Compound, Case, Functional, Sulfur–nitrogen bond distance in the defect center [angstrom]
zinc(II) oxide (ZnO), "N at the O position complexed with S at the O position, charge state +2, C1 symmetry", PBEsol at r²SCAN's lattice, 1.709